We ran r2SCAN on Pd₈ZnSi₂ (C2/m) and found that its real permittivity ε′ at 633 nm is -4.0 and its optical dielectric constant (imaginary part, 633 nm) is 17. When BaPb₅Br₁₂ (C2/m) is calculated with r²SCAN+rVV10, the electric field gradient (EFG) Vzz at barium nuclei is 4.79 ×10²¹ V/m², the EFG asymmetry parameter η at the Ba site is 0.01, the magnitude of CQ(Ba) is 27.3 MHz and the position of the highest-frequency peak in the barium NQR spectrum is 13.7 MHz.